First-principles data

Within r2SCAN ΔSCF, an interstitial Mo atom in zinc-blende GaAs (#216) (charge 0, atom: As with 4 Ga at 2.44 to 2.51 Å and 1 Mo at 2.86 Å, 2.9 Å from the defect) (remark: such values missed their lab check; one k-point can split like atoms by about 0.3 eV) is found to have an As 3d core-level shift relative to the perfect crystal of -0.08 eV, an As 3d initial-state CLS vs. defect-free bulk of -0.01 eV and a final-state contribution to the As 3d core-level shift relative to the perfect crystal of -0.07 eV.